First-principles data

r²SCAN with spin–orbit coupling predicts that Na4SnSi2Se6 (space group C2, monoclinic) has a spin splitting of the valence band of 31 meV and a CB spin splitting of 160 meV. r²SCAN with spin–orbit coupling predicts that silver carbonate (Ag2CO3) (space group P31c, trigonal) has a spin splitting of the valence band of 0.00 meV and a CB spin splitting of 0.00 meV. r²SCAN with spin–orbit coupling gives Fr2KGa3F12 (space group R-3m, rhombohedral) a spin splitting of the valence band of 0.00 meV, a valence-band spin-splitting coefficient α of 0.00 eV Å, a CB spin splitting of 0.00 meV and a coefficient α of the linear-in-k spin splitting in the conduction band of 0.00 eV Å. r²SCAN with spin–orbit coupling gives Cu2SiO3 (space group Cmc21, orthorhombic) a spin splitting of the valence band of 0.00 meV and a CB spin splitting of 0.00 meV. r²SCAN with spin–orbit coupling gives guanajuatite (bismuth selenide) a spin splitting of the valence band of 0.00 meV, a valence-band spin-splitting coefficient α of 0.00 eV Å, a CB spin splitting of 0.00 meV and a coefficient α of the linear-in-k spin splitting in the conduction band of 0.00 eV Å. r²SCAN with spin–orbit coupling predicts that RbBiO2 (space group C2/c, monoclinic) has a spin splitting of the valence band of 0.00 meV, a valence-band spin-splitting coefficient α of 0.00 eV Å, a CB spin splitting of 0.00 meV and a coefficient α of the linear-in-k spin splitting in the conduction band of 0.00 eV Å. r²SCAN with spin–orbit coupling predicts that C20H25NO5 (space group P1, triclinic) has a spin splitting of the valence band of 0.00 meV and a CB spin splitting of 0.00 meV. r²SCAN with spin–orbit coupling predicts that Rb5OIBr2 (space group Immm) has a spin splitting of the valence band of 0.00 meV, a valence-band spin-splitting coefficient α of 0.00 eV Å, a CB spin splitting of 0.00 meV and a coefficient α of the linear-in-k spin splitting in the conduction band of 0.00 eV Å.